Simulation summary

Crystal  Space group  Case  Method  Remark  Result
orthorhombic SnPbS2(010)  Amm2  8.2 Å film  DFT-r2SCAN  -  mean nearest-neighbour distance 2.623 Å; vertical distance between the film's topmost and bottommost nuclei 6.615 Å; minimum interatomic distance 2.488 Å
omega-Zr(0001)  P6/mmm  5.2 Å film  DFT-PBEsol  -  mean nearest-neighbour distance 2.862 Å; vertical distance between the film's topmost and bottommost nuclei 2.781 Å; minimum interatomic distance 2.781 Å
wurtzite-derived ZnSiN2(010)  -  9.4 Å film  DFT-PBEsol  -  mean nearest-neighbour distance 1.776 Å; vertical distance between the film's topmost and bottommost nuclei 8.237 Å; minimum interatomic distance 1.652 Å
body-centered cubic Nb(110)  -  9.3 Å film  DFT-PBE  -  mean nearest-neighbour distance 2.769 Å; vertical distance between the film's topmost and bottommost nuclei 6.811 Å; minimum interatomic distance 2.769 Å
rhombohedral Pb2CGe(11-20)  R3m  4.0 Å film  DFT-PBEsol  -  mean nearest-neighbour distance 2.330 Å; vertical distance between the film's topmost and bottommost nuclei 3.284 Å; minimum interatomic distance 2.187 Å
cubic Ru2TaSc(110)  Fm-3m  8.9 Å film  DFT-PBEsol  -  mean nearest-neighbour distance 2.606 Å; vertical distance between the film's topmost and bottommost nuclei 7.178 Å; minimum interatomic distance 2.553 Å
hcp Cu(0001)  -  14.9 Å film  DFT-PBE  -  mean nearest-neighbour distance 2.565 Å; vertical distance between the film's topmost and bottommost nuclei 12.67 Å; minimum interatomic distance 2.565 Å
tetragonal PtCu(110)  P4/mmm  9.8 Å film  DFT-PBE  -  mean nearest-neighbour distance 2.649 Å; vertical distance between the film's topmost and bottommost nuclei 7.754 Å; minimum interatomic distance 2.636 Å
orthorhombic ordered PtGe0.5Si0.5(100)  Pmn21  3.6 Å film  DFT-PBEsol  -  mean nearest-neighbour distance 2.431 Å; vertical distance between the film's topmost and bottommost nuclei 2.981 Å; minimum interatomic distance 2.393 Å
Ta2GaC MAX phase  P63/mmc  (10-10) surface, 8.0 Å film  DFT-PBEsol  -  mean nearest-neighbour distance 2.279 Å; vertical distance between the film's topmost and bottommost nuclei 6.964 Å; minimum interatomic distance 2.120 Å
orthorhombic Zr4CN(010)  Cmmm  11.5 Å film  DFT-PBEsol  -  mean nearest-neighbour distance 2.246 Å; vertical distance between the film's topmost and bottommost nuclei 10.55 Å; minimum interatomic distance 2.201 Å
matlockite (PbFCl)  P4/nmm  (100) facet, 4.1 Å film  DFT-PBEsol  -  mean nearest-neighbour distance 2.464 Å; vertical distance between the film's topmost and bottommost nuclei 2.506 Å; minimum interatomic distance 2.290 Å
monoclinic ordered Ga0.5Al0.5As(100)  C2  14.2 Å film  DFT-PBE  -  mean nearest-neighbour distance 2.474 Å; vertical distance between the film's topmost and bottommost nuclei 12.70 Å; minimum interatomic distance 2.446 Å
B1 PbSe(001)  -  9.3 Å film  DFT-PBEsol  -  mean nearest-neighbour distance 2.958 Å; vertical distance between the film's topmost and bottommost nuclei 5.982 Å; minimum interatomic distance 2.925 Å
Nb2AsP  Pmm2  (100) surface, 8.4 Å film  DFT-PBEsol  -  mean nearest-neighbour distance 2.503 Å; vertical distance between the film's topmost and bottommost nuclei 6.955 Å; minimum interatomic distance 2.367 Å
monoclinic MoW2Nb2(100)  C2/m  6.6 Å film  DFT-PBE  -  mean nearest-neighbour distance 2.639 Å; vertical distance between the film's topmost and bottommost nuclei 4.888 Å; minimum interatomic distance 2.586 Å
theta-TaN(11-20)  -  10.2 Å film  DFT-PBEsol  -  mean nearest-neighbour distance 2.155 Å; vertical distance between the film's topmost and bottommost nuclei 8.601 Å; minimum interatomic distance 2.051 Å
monoclinic MoTe2  P21/m  2D sheet, 1 layer  PBE+D3(BJ)  -  mean nearest-neighbour distance 2.731 Å; vertical height h between the lowest and highest atoms 4.144 Å; unit-cell edge length a 3.374 Å; lattice parameter b 6.345 Å
orthorhombic GaLiSSe(100)  Pmn21  7.8 Å film  DFT-PBEsol  -  mean nearest-neighbour distance 2.339 Å; vertical distance between the film's topmost and bottommost nuclei 6.795 Å; minimum interatomic distance 2.258 Å
Pd  -  (001)-cut slab, about 10 Å thick, with Co for the outermost Pd  DFT-PBE  -  mean nearest-neighbour distance 2.592 Å; vertical height h between the lowest and highest atoms 7.286 Å; nearest-neighbour separation between a substitutional atom and the host film 2.542 Å
tetragonal WMgSr2O6(100)  -  8.3 Å film  DFT-r2SCAN  -  mean nearest-neighbour distance 1.987 Å; vertical distance between the film's topmost and bottommost nuclei 7.788 Å; minimum interatomic distance 1.806 Å
MnVN2  R-3m  (11-20) surface, 5.8 Å film  DFT-PBE  -  mean nearest-neighbour distance 1.914 Å; vertical distance between the film's topmost and bottommost nuclei 4.411 Å; minimum interatomic distance 1.870 Å
trigonal Sc2O3(0001)  P-3m1  5.6 Å film  DFT-r2SCAN  -  mean nearest-neighbour distance 2.124 Å; vertical distance between the film's topmost and bottommost nuclei 4.098 Å; minimum interatomic distance 2.056 Å
zinc-blende GaSb  F-43m  (110) surface, 6.5 Å film  DFT-PBEsol  -  mean nearest-neighbour distance 2.645 Å; vertical distance between the film's topmost and bottommost nuclei 4.851 Å; minimum interatomic distance 2.637 Å
rhombohedral TaHfSi2(11-20)  R-3m  5.5 Å film  DFT-PBEsol  -  mean nearest-neighbour distance 2.513 Å; vertical distance between the film's topmost and bottommost nuclei 4.046 Å; minimum interatomic distance 2.433 Å
FeNbSe4  Cm  sheet, 3 layers  PBE+D3(BJ)  doubtful  mean nearest-neighbour distance 2.440 Å; vertical height h between the lowest and highest atoms 15.94 Å; mean interlayer d-spacing 6.270 Å
L11 CuNi(10-10)  -  5.1 Å film  DFT-PBE  -  mean nearest-neighbour distance 2.448 Å; vertical distance between the film's topmost and bottommost nuclei 4.295 Å; minimum interatomic distance 2.394 Å
InN  F-43m  (110) surface, 5.3 Å film  DFT-r2SCAN  -  mean nearest-neighbour distance 2.092 Å; vertical distance between the film's topmost and bottommost nuclei 3.627 Å; minimum interatomic distance 2.063 Å
monoclinic Al5Ga(100)  C2/m  18.1 Å film  DFT-PBEsol  -  mean nearest-neighbour distance 2.798 Å; vertical distance between the film's topmost and bottommost nuclei 16.18 Å; minimum interatomic distance 2.786 Å
tetragonal HfSi4C5(100)  I-4  10.6 Å film  DFT-r2SCAN  -  mean nearest-neighbour distance 1.871 Å; vertical distance between the film's topmost and bottommost nuclei 9.660 Å; minimum interatomic distance 1.768 Å
MgZn2O3  Immm  (001) surface, 13.5 Å film  DFT-PBEsol  -  mean nearest-neighbour distance 2.078 Å; vertical distance between the film's topmost and bottommost nuclei 11.85 Å; minimum interatomic distance 2.015 Å
tetragonal Pd4Se(001)  P-421c  5.6 Å film  DFT-PBEsol  -  mean nearest-neighbour distance 2.392 Å; vertical distance between the film's topmost and bottommost nuclei 5.226 Å; minimum interatomic distance 2.365 Å